{"formula": "gaseous VO(NH2)2⁻", "case": "triplet, anion of: diamidooxovanadium", "xc": "PBE0-D3(BJ)//ωB97X-D3(BJ)", "remark": "the singlet is spin-contaminated, so the true gap may differ much", "singlet–triplet electronic energy gap (E_S − E_T) [eV]": 0.30}
{"formula": "gaseous In(AsH3)⁻", "case": "triplet, anion of: (arsine)indium", "xc": "PBE0-D3(BJ)//ωB97X-D3(BJ)", "remark": "the singlet is spin-contaminated, so the true gap is probably about twice this", "singlet–triplet electronic energy gap (E_S − E_T) [eV]": 0.15}